{"compound": "monoclinic Na3Cr2TiSe6", "space_group": "No. 12", "method": "r²SCAN", "volume [Å³ per atom]": 21.1}
{"compound": "orthorhombic GaAlSe3", "space_group": "No. 36", "method": "r²SCAN with spin–orbit coupling", "valence spin splitting [meV]": 0.00, "conduction spin splitting [meV]": 0.00}
{"compound": "tetragonal Pt6InAs", "space_group": "No. 123", "method": "r²SCAN", "absorption of a small sphere in water (400 to 700 nm) [μm²/μm³]": 8.8, "absorption of a small sphere in water (700 to 1350 nm) [μm²/μm³]": 2.4}
{"compound": "orthorhombic NaLaUS4", "space_group": "No. 74", "method": "r²SCAN+rVV10", "magnetisation [T]": 0.11}
{"compound": "orthorhombic BaRhAl", "space_group": "No. 62", "method": "r²SCAN", "electrons per atom (filled shells, Ba 5p)": 5.9, "band centre from the Fermi level (filled shells, Ba 5p) [eV]": -13.70, "electrons per atom (filled shells, Rh 4d)": 8.8, "band centre from the Fermi level (filled shells, Rh 4d) [eV]": -2.22, "electrons per atom (filled shells, Al 3p)": 2.1, "band centre from the Fermi level (filled shells, Al 3p) [eV]": -2.86}
{"compound": "cubic La12Co6Sn", "space_group": "No. 204", "method": "r²SCAN", "electrons per atom (filled shells, Sn 5s)": 1.5, "band centre from the Fermi level (filled shells, Sn 5s) [eV]": -7.03, "electrons per atom (filled shells, Sn 5p)": 3.0, "band centre from the Fermi level (filled shells, Sn 5p) [eV]": -1.66}
{"compound": "C10H12N4O3", "space_group": "P21", "method": "r²SCAN+rVV10 shifted to the HSE06 gap", "refractive index at long wavelengths": 1.76, "electronic permittivity": 3.08, "refractive index at 589 nm": 1.80, "birefringence at long wavelengths": 0.333, "birefringence at 589 nm": 0.378, "Abbe number": 25}
{"compound": "cubic RhZn3Ga", "space_group": "No. 198", "method": "r²SCAN", "electrons per atom (filled shells, Ga 4p)": 3.0, "band centre from the Fermi level (filled shells, Ga 4p) [eV]": -4.28}
{"compound": "triclinic Cs2Hg3Sn2S8", "space_group": "No. 2", "method": "r²SCAN+rVV10", "elastic constant (C45) [GPa]": -1.0, "elastic constant (C46) [GPa]": 0.6, "elastic constant (C56) [GPa]": -0.9}
{"compound": "tetragonal ordered Sr0.5Ca0.5O", "space_group": "No. 123", "method": "r²SCAN", "field gradient Vzz (Sr) [×10²¹ V/m²]": -0.073, "field gradient's asymmetry (Sr)": 0.00, "quadrupole coupling size (Sr) [MHz]": 0.536, "highest NQR line (Sr) [MHz]": 0.089, "field gradient Vzz (Ca) [×10²¹ V/m²]": -0.079, "field gradient's asymmetry (Ca)": 0.00}
{"compound": "LaCo3Sn2", "space_group": "P63/mmc", "method": "r²SCAN", "colour CIELAB (L*)": 75, "colour CIELAB (a*)": -1, "colour CIELAB (b*)": 4, "colour CIELAB (C*)": 4}
{"compound": "orthorhombic Zr6TaZn5", "space_group": "No. 71", "method": "r²SCAN", "states at Fermi level with spin-orbit coupling [per eV per atom]": 0.97, "cohesive energy with spin-orbit coupling [eV/atom]": 4.25}